Task: estimate the r2SCAN+rVV10 result for monoclinic Rb3InTh2Te6 in C2/m.
Answer: average Bader charge of Rb 0.78 e, average Bader charge of In 0.52 e, average Bader charge of Th 2.03 e and average Bader charge of Te -1.16 e

Task: estimate the r²SCAN result for Zr3As2P in P-3m1.
Answer: average Bader charge of Zr 1.70 e, average Bader charge of As -1.62 e and average Bader charge of P -1.85 e

Q: What does r²SCAN give for tetragonal LaTiIr in P4/nmm?
A: The average Bader charge of La is 1.18 e, the average Bader charge of Ti is 1.33 e and the average Bader charge of Ir is -2.51 e.

Task: estimate the r²SCAN result for trigonal ZnGa4Al7 in P-3m1.
Answer: average Bader charge of Zn -0.43 e, average Bader charge of Ga -0.45 e and average Bader charge of Al 0.32 e

Q: What does r2SCAN+rVV10 give for RaAl2(CO3)2(OH)4·3H2O in P-1?
A: The average Bader charge of Ra is 1.73 e, the average Bader charge of Al is 2.60 e, the average Bader charge of H is 0.63 e, the average Bader charge of C is 2.36 e and the average Bader charge of O is -1.38 e.

Task: estimate the r²SCAN result for Y8Ge3AsS4 in R-3m.
Answer: average Bader charge of Y 1.78 e, average Bader charge of Ge -2.06 e, average Bader charge of As -1.89 e and average Bader charge of S -1.55 e

Q: What does r²SCAN give for orthorhombic Zr3Ag in Imm2?
A: The average Bader charge of Zr is 0.48 e and the average Bader charge of Ag is -1.43 e.

Q: What does r²SCAN give for monoclinic Mg3GaSn2 in C2/c?
A: The average Bader charge of Mg is 1.47 e, the average Bader charge of Ga is -1.22 e and the average Bader charge of Sn is -1.59 e.

Task: estimate the r²SCAN result for cubic V6RhIr in Pm-3.
Answer: average Bader charge of V 0.74 e, average Bader charge of Rh -2.00 e and average Bader charge of Ir -2.44 e

Q: What does r2SCAN+rVV10 give for triclinic Ta3S8Br6 in P-1?
A: The average Bader charge of Ta is 2.08 e, the average Bader charge of S is -0.41 e and the average Bader charge of Br is -0.49 e.

Q: What does r2SCAN+rVV10 give for hexagonal Ca3N in P63/mcm?
A: The average Bader charge of N is -2.14 e.

Task: estimate the r²SCAN result for monoclinic Sc8Ni3 in C2/m.
Answer: average Bader charge of Sc 1.19 e and average Bader charge of Ni -3.18 e

Task: estimate the r²SCAN result for tetragonal Mn12P5 in I4/m.
Answer: average Bader charge of Mn 0.51 e and average Bader charge of P -1.23 e

Task: estimate the r²SCAN result for orthorhombic NiCuAl in Pnma.
Answer: average Bader charge of Ni -1.07 e, average Bader charge of Cu -0.68 e and average Bader charge of Al 1.75 e

Q: What does r²SCAN give for orthorhombic Hf2TiNi4Si4 in Immm?
A: The average Bader charge of Hf is 1.68 e, the average Bader charge of Ti is 1.36 e, the average Bader charge of Ni is -0.66 e and the average Bader charge of Si is -0.52 e.

Task: estimate the r²SCAN result for tetragonal YSc2Ag in P4mm.
Answer: average Bader charge of Y 0.92 e and average Bader charge of Ag -1.77 e